HfO2/Ge(001) interface with a nearby oxygen vacancy, 0.4 Å into the amorphous HfO2 from interface 1, the upper (001) face of Ge against HfO2, at a site bonded to 2 Ge + 1 Hf by HSE06 (remark: one site in one model; one charge is only metastable; a nearby site is lower; a lower state of another sort isn't counted; includes a wider rearrangement of the stack; the carrier is trapped on other atoms nearby; a lower structure may be missing; a broken-symmetry spin state; this method missed its lab check) => vertical level above valence band of Ge (charge +2 to +1) 0.28 eV, relaxation energy after the vertical transition (charge +2 to +1) 0.39 eV, mass-weighted displacement ΔQ between the charge states (+2/+1) 5.1 amu^½ Å
a Ge vacancy near the interface of pseudomorphic Ge on Si(001), 0.7 Å into the Ge from interface 1, at a site bonded to 2 Ge + 2 Si by HSE06 (remark: one site in one model; this method missed its lab check) => vertical level above valence band of Ge (charge 0 to -1) 0.13 eV, relaxation energy after the vertical transition (charge 0 to -1) 0.12 eV, vertical level above valence band of Ge (charge -1 to 0) -0.11 eV, relaxation energy after the vertical transition (charge -1 to 0) 0.12 eV, mass-weighted displacement ΔQ between the charge states (0/-1) 3.1 amu^½ Å